TaIr3(100) deposited on MgH2(110) was studied in r2SCAN+rVV10, where its shortest film–substrate distance equals 1.64 Å and its potential step due to the interface dipole equals 0.788 eV.
Within r2SCAN+rVV10, Fm-3m SrCl2(111) on R-3 ScCl3(0001) is found to have a work of separation (WoS) of 0.135 J/m², a shortest film–substrate distance of 3.38 Å and a potential step due to the interface dipole of -0.0162 eV.
orthorhombic BiMgZnInO6 in No. 33 was studied in DFT-r2SCAN, where its modulus of elasticity in shear equals 51 GPa and its Young's modulus E equals 137 GPa.
Within r2SCAN+rVV10, the N-terminated ε-TaN-type TaN(11−21)–Fe(110) interface is found to have an interfacial cleavage energy of 3.38 J/m², an adhesion energy W_ad (capped at twice the metal's surface energy) of 3.38 J/m², a Young's contact angle of 79.1 degrees and an equilibrium interfacial distance d_0 of 1.43 Å.
Mo(110) on top of MgCN2(01-12) was studied in r2SCAN+rVV10 with HSE06 band edges (remark: this method failed a lab check: a barrier's change between two metals on one substrate), where its n-type barrier height equals 1.86 eV and its p-type barrier height equals 3.17 eV.
P4/mmm MnPd(001) on Im-3m Li(100) was studied in r2SCAN+rVV10, where its work of separation (WoS) equals 2.52 J/m², its shortest film–substrate distance equals 2.53 Å and its CPD equals 1.60 eV.
Within r2SCAN+rVV10, fcc Co(100) deposited on NaCl(100) is found to have a shortest film–substrate distance of 2.85 Å and a potential step due to the interface dipole of 1.41 eV.
Fm-3m ZrC(100) on Fm-3m CdO(100) was studied in r2SCAN+rVV10, where its shortest film–substrate distance equals 2.27 Å and its potential step due to the interface dipole equals 0.0775 eV.
the HgxMg1−xS (x = 0.1875)–MgSe heterointerface, coherently strained to (001)-oriented Zn0.625Cd0.375Se was studied in HSE06 + SOC, where its electron barrier from the first layer into the second layer equals 0.671 eV, its hole barrier from the first layer into the second layer equals -0.232 eV, its computed bandgap of the first layer equals 3.10 eV and its computed bandgap of the second layer equals 3.54 eV.
Within HSE06 + SOC, the Ge–Si heterointerface, coherently strained to (110)-oriented Ge is found to have an electron barrier from the first layer into the second layer of -0.447 eV, a hole barrier from the first layer into the second layer of 0.576 eV, a computed bandgap of the first layer of 0.716 eV and a computed bandgap of the second layer of 0.845 eV. In the lab, the interface of Si with Ge shows a conduction band offset of 0.12 eV (Si's edge is the higher, 298 K, n-n heterojunction, Ge grown on cleaved Si, capacitance-voltage) and a valence band offset of 0.17 eV (Ge's edge is the higher, photoemission).
La on Ge(001) was studied in DFT-r2SCAN, where its energy per unit interface area equals -3.05 J/m².
P6/mmm LaCu2(10-11) on P213 FeSi(100) was studied in r2SCAN+rVV10 with HSE06 band edges (remark: this method failed a lab check: a barrier's change between two metals on one substrate), where its n-type barrier height equals 0.797 eV and its p-type barrier height equals 0.658 eV.
Within DFT-r2SCAN, Er2RuIr in Fm-3m is found to have a mass density of 13.82 g cm⁻³, an E_compound − E_competing phases of -17 meV/atom and a density of states at the Fermi energy of 0.43 per eV per atom.
perovskite calcium metaplumbate was studied in DFT-r2SCAN, where its magnetization M equals 0.00 μB/atom.
Pd7Se2(10-1) deposited on MoO3(100) was studied in r2SCAN+rVV10, where its shortest film–substrate distance equals 2.10 Å and its potential step due to the interface dipole equals -1.56 eV.
Within r2SCAN+rVV10 with HSE06 band edges, F-43m GaP(111)B on P-3m1 Ho2O2Se(0001), fit 2 (remark: 4f levels left out) is found to have a hole barrier from the film into the substrate of 0.0498 eV and an electron barrier from the substrate into the film of -0.700 eV.